{"compound": "initially unpassivated 4H-SiC(11-20) with 11.2 nm⁻² adsorbed Cl", "system": "removal of one surface atom as SiCl4(g), A = 1.07 nm² per surface cell", "method": "HSE06//r²SCAN+rVV10", "remark": "not checked against measurements; a rebuilt layer, which a real surface needn't reach; an upper bound", "removal energy at the easiest site found, with any ligands taken from the surface [eV]": 1.12}
{"compound": "AlN(10-10) with one OH on each top Al and one H on each top N, after 4.3 OH per nm² are replaced by Br", "system": "removal of one surface atom as AlBr3(g), A = 0.93 nm² per surface cell", "method": "rev-vdW-DF2//r²SCAN+rVV10", "remark": "not checked against measurements; an upper bound; the starting surface has a lower form", "removal energy at the easiest site found, with any ligands taken from the surface [eV]": 6.31}
{"compound": "H-passivated Si(111) slab, one H per top Si atom, with 1.7 HCl per square nanometre adsorbed on it", "system": "removal of one surface atom as SiHCl2(g), A = 1.15 nm² per surface cell", "method": "HSE06//r²SCAN+rVV10", "remark": "not checked against measurements; a rebuilt layer, which a real surface needn't reach; an upper bound", "removal energy at the easiest site found, with any ligands taken from the surface [eV]": 2.75}
{"compound": "HBr/GaN(10-10) (9.1 molecules nm⁻² adsorbed on the clean surface)", "system": "removal of one surface atom as GaBr3(g), A = 0.99 nm² per surface cell", "method": "rev-vdW-DF2//r²SCAN+rVV10", "remark": "not checked against measurements; a rebuilt layer, which a real surface needn't reach; an upper bound", "removal energy at the easiest site found, with any ligands taken from the surface [eV]": 0.56}
{"compound": "initially bare Nb(110), after adsorbing 4.3 N per nm²", "system": "removal of one surface atom as Nb(g), 0.92 nm² cell", "method": "r²SCAN+rVV10", "remark": "not checked against measurements; an upper bound", "removal energy at the easiest site found, with any ligands taken from the surface [eV]": 8.11}
{"compound": "rearranged configuration of clean monoclinic ZrO2(001) after HCl adsorption at 11.2 molecules/nm²", "system": "removal of one surface atom as ZrCl4(g), A = 1.07 nm² per surface cell", "method": "rev-vdW-DF2//r²SCAN+rVV10", "remark": "not checked against measurements; a rebuilt layer, which a real surface needn't reach; an upper bound", "removal energy at the easiest site found, with any ligands taken from the surface [eV]": 1.14}
{"compound": "rearranged bare β-Si3N4(0001) after hydrogen adsorption to a coverage of 2.7 nm⁻²", "system": "removal of one surface atom as NH3(g), A = 1.50 nm² per surface cell", "method": "RPBE//r²SCAN+rVV10", "remark": "not checked against measurements; an upper bound", "removal energy at the easiest site found, with any ligands taken from the surface [eV]": 5.65}
{"compound": "GeO2(110) (rutile, initially clean) + 8.4 HCl(ads) per nm²", "system": "removal of one surface atom as GeCl4(g), A = 1.07 nm² per surface cell", "method": "r²SCAN+rVV10", "remark": "not checked against measurements; an upper bound; sensitive to the slab's thickness", "removal energy at the easiest site found, with any ligands taken from the surface [eV]": 1.25}
{"compound": "α-quartz SiO2(10-10) with 7.6 vicinal silanols per nm², after adsorbing 4.6 HCl per nm²", "system": "removal of one surface atom as H2O(g), A = 1.31 nm² per surface cell", "method": "RPBE//r²SCAN+rVV10", "remark": "not checked against measurements; an upper bound", "removal energy at the easiest site found, with any ligands taken from the surface [eV]": 0.75}
{"compound": "O/H:Ge(100)-(2×1) (one H on every dimer atom, 12.5 O nm⁻²)", "system": "removal of one surface atom as GeO(g), A = 1.28 nm² per surface cell", "method": "r²SCAN+rVV10", "remark": "not checked against measurements; a rebuilt layer, which a real surface needn't reach; an upper bound", "removal energy at the easiest site found, with any ligands taken from the surface [eV]": 4.89}
{"compound": "initially clean ZrN(100) after adsorption of 4.8 O atoms per nm²", "system": "removal of one surface atom as ZrO2(g), A = 0.84 nm² per surface cell", "method": "r²SCAN+rVV10", "remark": "not checked against measurements; a rebuilt layer, which a real surface needn't reach; an upper bound", "removal energy at the easiest site found, with any ligands taken from the surface [eV]": 10.94}
{"compound": "I/Ru(0001) with 5.3 I atoms nm⁻² adsorbed on the originally clean surface", "system": "removal of one surface atom as RuI4(g), A = 0.76 nm² per surface cell", "method": "r²SCAN+rVV10", "remark": "not checked against measurements; an upper bound", "removal energy at the easiest site found, with any ligands taken from the surface [eV]": 12.82}